Computed values

| formula | symmetry | system | method | remark | result |
|---|---|---|---|---|---|
| LiAuH2 | R-3m | - | HSE12 | - | calculated smallest direct gap 1.497 eV |
| I2O8U | No. 14 | - | HSE06 hybrid DFT | - | calculated widest gap near the Fermi level 4.038 eV; calculated gap between filled and empty levels 4.038 eV |
| As2S4Sr | No. 1 | neutral S vacancy defect (Vac_{S}) (site 3 of 4), 35 atoms per supercell, pure elements as reference | r²SCAN+D4+SOC | doubtful: it includes the strain energy of another functional's geometry | formation energy 0.88 eV |
| Y4Zn3Sn | R-3m | (10-10) surface, 5.8 Å film | HSEsol | - | work function 3.44 eV |
| ordered Ge0.125Si0.875 | No. 51 | neutral antisite Si on the Ge sublattice (Si_{Ge}), Si-rich case, periodic cell with 32 atoms | DFT-LDA | doubtful: it includes the strain energy of another functional's geometry | formation energy 0.04 eV |
| AlRu4Ta3 | No. 166 | - | DFT (PBEsol) | - | bulk modulus 266 GPa |
| NbS8SnTi2 | No. 5 | - | rVV10 | - | formation energy -1.09 eV per atom |
| Al3CoPd2 | No. 123 | (110)-oriented surface, 4.1 Å thick | PBEsol+DMFT | - | largest lasting moment of a d shell in the paramagnet 0.831 μB; largest instantaneous moment of a d shell 1.494 μB; mass enhancement of the quasiparticles 2.132 |
| Al2C3Ti4W | No. 160 | neutral antisite W on the Al sublattice (W_{Al}) (next to 6 Al and 6 Ti), 40 atoms per supercell, pure elements as reference | optPBE-vdW | doubtful: it includes the strain energy of another functional's geometry | formation energy 2.16 eV |
| C2SZr3 | No. 194 | neutral Zr vacancy defect (Vac_{Zr}) (3-fold site), 48-atom supercell | AM05 | - | density of states within about 0.4 eV of the Fermi level 0.212 states/eV per atom |
| TiAuZn2 | F-43m | - | DFT (PBEsol) | - | bulk modulus 138 GPa |
| Cl2F2KMn | No. 12 | neutral K vacancy defect (Vac_{K}), 24-atom supercell | vdW-DF-C09 | not the ground state | net spin moment of the cell 15 μB; largest spin moment on one atom 3.448 μB |
| FeMn5Ni4 | No. 83 | neutral antisite Mn on the Ni sublattice (Mn_{Ni}), 30 atoms per supercell, pure elements as reference | r2SCAN meta-GGA | - | formation energy 1.10 eV |
| Ta2Si (ditantalum silicide) | No. 140 | Lu substitutional on Ta (Lu_{Ta}), 1 out of 16 | HSE06 hybrid DFT | - | substitution energy 0.91 eV |
| Ag2Ba4Mg | No. 194 | neutral Ba vacancy defect (Vac_{Ba}) (6-fold site), 42-atom supercell | r2SCAN meta-GGA | - | mean outward shift of the defect site's first shell of neighbours 0.666 Å; largest shift of a host atom 0.692 Å |
| HfS2TaTe2 | No. 156 | Sb substitutional on S (Sb_{S}) (next to 3 Ta), 1 out of 8 | HSE06+D3(BJ) | - | density of states within about 0.4 eV of the Fermi level 0.341 states/eV per atom |
| CsCuO | No. 139 | - | DFT (PBEsol) | - | elastic constant C44 4.48 GPa; Poisson's ratio (Hill average) 0.350; longitudinal speed of sound in a polycrystal 2.811 km/s; transverse speed of sound in a polycrystal 1.352 km/s; elastic Debye temperature 157.6 K |
| In2Ga2S3Se | Cm | - | DFT-LDA | - | hole mass (harmonic mean over directions) 0.245 m_e |
| InRh5Ta4 | No. 123 | - | WC | - | calculated band gap 0.00 eV |
| Ta5W3 | No. 229 | - | DFT-LDA | doubtful: it includes the strain energy of another functional's geometry | energy of mixing from W and Ta in the Im-3m structure -77.17 meV/atom |
| Ag3AuY2 | No. 99 | (110)-oriented surface, 10.4 Å thick | DFT (PBEsol) | - | surface energy 1.08 J/m² |
| C6Mo3Si2Ti | No. 156 | N substitutional on C (N_{C}) (site 5 of 6), 1 out of 24 | DFT (PBEsol) | doubtful: the cells may differ in a second way, such as a distortion that only some of them made, so their differences needn't come from the stated change | density of states within about 0.4 eV of the Fermi level 0.411 states/eV per atom |
| Br6PoRb2 | No. 87 | Te substitutional on Br (Te_{Br}) (3-fold site), 1 out of 24 | DFT (PBEsol) | doubtful | calculated widest gap near the Fermi level 1.116 eV |
| Cl6CrNaTl2 | No. 164 | (10-10)-oriented surface, 6.0 Å thick | r2SCAN meta-GGA | - | ionization energy 6.52 eV |
| Hf3S5Se5Ta2 | No. 156 | - | HSE06+D3(BJ) | - | density of states within about 0.4 eV of the Fermi level 0.265 states/eV per atom |
| CdI2-type SiS2 | P-3m1 | sheet, 3 layers | HISS | - | calculated band gap 2.69 eV |
| LaNiP2V | No. 119 | (100)-oriented surface, 3.8 Å thick | r²SCAN+rVV10 | - | ionization energy 3.97 eV |
| In2Ti3 | No. 166 | - | PET-OMat-S (machine-learned potential) | - | lowest optical phonon at the zone centre (negative if imaginary) 112.4 cm⁻¹ |
| ordered In0.2Ga0.8As | No. 119 | (100)-oriented surface, 6.1 Å thick | HISS+SOC | - | ionization energy 5.51 eV |
| LiPF6 (lithium hexafluorophosphate) | No. 225 | (110)-oriented surface, 12.9 Å thick | HISS | - | electron affinity 1.27 eV |
| ZrS2 (zirconium disulfide) | - | thin (001)-oriented layer, ~13 Å thick, outermost S replaced by Te | TASK | - | work function 4.88 eV |
| FrK2As | Fm-3m | Ba substituting for K, 1 in 16 | r2SCAN meta-GGA | doubtful: the k-mesh, or the interpolation on it, may be too coarse | substitution energy 0.15 eV |